the second intermediate in the aqueous cleavage of the B-O bond of BF2-OSi(OH)3 (a cluster model of borosilicate glass) by water (helped by NH3) (3 further explicit waters, etchant at 1 mol/L, associative path; at this point: adduct) was studied in ωB97M-V/SMD//B3LYP-D4, where its Wiberg index of the scissile B–O bond to the leaving group equals 0.63, its central B atomic charge (IAO) equals 1.02 e and its leaving O atom charge (IAO) equals -0.76 e.